With rev-vdW-DF2, we obtain for Ta2NbRu (space group Fm-3m) a density of states within about 0.2 eV of the Fermi level of 0.656 states/eV per atom and a mean Fermi velocity of 4.874 10⁵ m/s. With GGA-PBEsol, we obtain for Ni3CoMn2Sc2 (space group Fmmm) (remark: doubtful: it relaxed to a cell whose proportions differ from the given one's by over 8%) a density of states within about 0.2 eV of the Fermi level of 0.569 states/eV per atom, a spin polarisation near the Fermi level of -48.75 %, a shear modulus (Hill average) of 55.14 GPa, a Young's modulus (Hill average) of 146.7 GPa, a largest spin moment on one atom of 3.400 μB and a Poisson's ratio (Hill average) of 0.330. Calculations on MgPd2Hf (space group P6_3/mmc) with r²SCAN yield a density of states within about 0.2 eV of the Fermi level of 0.558 states/eV per atom. With GGA-PBEsol, we obtain for WTa4 (space group R-3m) (with the lattice vectors of V4W) a density of states within about 0.2 eV of the Fermi level of 0.783 states/eV per atom. Calculations on Ge2Sn (space group Imm2) with r²SCAN yield a density of states within about 0.2 eV of the Fermi level of 0.019 states/eV per atom. With SG4, we obtain for MoTiNb4 (space group P-3m1) a density of states within about 0.2 eV of the Fermi level of 1.335 states/eV per atom. With AM05, we obtain for CrBa2O4 (space group I4/mmm) (with the lattice vectors of Ba2MoO4) a density of states within about 0.2 eV of the Fermi level of 0.541 states/eV per atom, a spin polarisation near the Fermi level of 99.44 % and a largest spin moment on one atom of 1.860 μB. With GGA-PBEsol, we obtain for Mo3Nb2N5 (space group P-6m2) (with the lattice vectors of W2Mo3N5) a density of states within about 0.2 eV of the Fermi level of 0.365 states/eV per atom. With r2SCAN+SOC, we obtain for Pt3YGe (space group P4mm) a density of states within about 0.2 eV of the Fermi level of 0.438 states/eV per atom. Calculations on Ni3Ca2As (space group R-3m) with HSE yield a density of states within about 0.2 eV of the Fermi level of 0.468 states/eV per atom. With LDA, we obtain for AlWO4 (space group Cmmm) (-2% equibiaxial strain in (001)) a density of states within about 0.2 eV of the Fermi level of 0.218 states/eV per atom, an energy relative to the unstrained cell of 13.93 meV/atom and a mean in-plane stress, positive in tension of -11.25 GPa. With LDA, we obtain for RhMn2B2 (space group Cmmm) ([010]–[001] shear strain: +4.5%) a density of states within about 0.2 eV of the Fermi level of 0.938 states/eV per atom, a spin polarisation near the Fermi level of 6.72 % and a largest spin moment on one atom of 2.141 μB. Calculations on Co3Si (space group P6_3/mmc) with rSCAN yield a density of states within about 0.2 eV of the Fermi level of 0.930 states/eV per atom. With rev-vdW-DF2, we obtain for zirconium diselenide (space group P6_3/mmc) a density of states within about 0.2 eV of the Fermi level of 0.291 states/eV per atom and an energy relative to the R-3m structure of 142.5 meV/atom. Calculations on Al3Cu (space group P4/nmm) (with the lattice vectors of AgAl3) with r²SCAN yield a density of states within about 0.2 eV of the Fermi level of 0.347 states/eV per atom. With GGA-PBEsol, we obtain for α-IrV (space group Cmmm) (uniaxial strain ∥ [010]: -1.2%) a density of states within about 0.2 eV of the Fermi level of 0.670 states/eV per atom, a mean Fermi velocity of 2.876 10⁵ m/s, an energy relative to the unstrained cell of 1.741 meV/atom and a uniaxial stress, positive in tension of -3.367 GPa. With HISS, we obtain for H2Br3 (space group Fdd2) a density of states within about 0.2 eV of the Fermi level of 0.319 states/eV per atom. Calculations on Ti6AlSb2 (space group P-62m) (on the lattice of Ti6SnSb2) with WC yield a density of states within about 0.2 eV of the Fermi level of 0.525 states/eV per atom. Calculations on Si3Sn (space group I4/mmm) with r²SCAN yield a density of states within about 0.2 eV of the Fermi level of 0.478 states/eV per atom, a mean Fermi velocity of 14.25 10⁵ m/s, a Drude plasma energy (mean over directions) of 14.16 eV, a Drude plasma energy (in the basal plane) of 14.70 eV, a Drude plasma energy (along c) of 13.00 eV and a resistivity times mean free path, ρλ (mean over directions) of 4.307 10⁻¹⁶ Ω m². Calculations on SnZnAu2SeTe3 (space group Cm) with vdW-DF2 yield a density of states within about 0.2 eV of the Fermi level of 0.399 states/eV per atom. With LDA, we obtain for FeHf4 (space group I4/m) (pressurized to 6 GPa) a density of states within about 0.2 eV of the Fermi level of 1.144 states/eV per atom and a largest spin moment on one atom of 0.008 μB. With TPSS, we obtain for NiAs-type aluminum phosphide (space group P6_3/mmc) (pressurized to 8 GPa) a density of states within about 0.2 eV of the Fermi level of 0.118 states/eV per atom. With GGA-PBEsol, we obtain for CuBe5 (space group F-43m) a density of states within about 0.2 eV of the Fermi level of 0.155 states/eV per atom, a shear modulus (Hill average) of 143.3 GPa, a Young's modulus (Hill average) of 317.0 GPa, an elastic constant C11 of 324.3 GPa, an elastic constant C12 of 39.13 GPa and an elastic constant C44 of 143.7 GPa. With LDA, we obtain for TiIr2 (space group Cmmm) a density of states within about 0.2 eV of the Fermi level of 0.588 states/eV per atom. With HSE12s, we obtain for Zn3Au2Sc3 (space group P-62m) a density of states within about 0.2 eV of the Fermi level of 0.647 states/eV per atom. Calculations on Al2ZrGe (space group I4/mmm) with r²SCAN yield a density of states within about 0.2 eV of the Fermi level of 0.380 states/eV per atom, a mean Fermi velocity of 5.394 10⁵ m/s, a Drude plasma energy (mean over directions) of 4.592 eV, a Drude plasma energy (in the basal plane) of 4.215 eV, a Drude plasma energy (along c) of 5.266 eV and a resistivity times mean free path, ρλ (mean over directions) of 14.23 10⁻¹⁶ Ω m². With LDA, we obtain for HgKCsF6 (space group P3m1) (with the lattice vectors of CsRbHgF6) (remark: doubtful: the average over energy may be far from the value at the Fermi level itself, and can even change the other way) a density of states within about 0.2 eV of the Fermi level of 1.018 states/eV per atom. Calculations on Nb6WAl (space group Cmmm) with r²SCAN yield a density of states within about 0.2 eV of the Fermi level of 0.755 states/eV per atom. With SCAN+rVV10, we obtain for B19 PtTi (-1% equibiaxial strain in (001)) a density of states within about 0.2 eV of the Fermi level of 0.768 states/eV per atom, a mean Fermi velocity of 3.944 10⁵ m/s, an energy relative to the unstrained cell of 4.143 meV/atom and a mean in-plane stress, positive in tension of -4.787 GPa. With HSE, we obtain for Sc2RuP (space group Amm2) a density of states within about 0.2 eV of the Fermi level of 0.455 states/eV per atom and a mean Fermi velocity of 3.900 10⁵ m/s. With LDA, we obtain for SnCuS2 (space group Pmna) a density of states within about 0.2 eV of the Fermi level of 0.482 states/eV per atom. With N12-SX, we obtain for GaV (space group Cmmm) a density of states within about 0.2 eV of the Fermi level of 0.357 states/eV per atom and a mean Fermi velocity of 6.720 10⁵ m/s.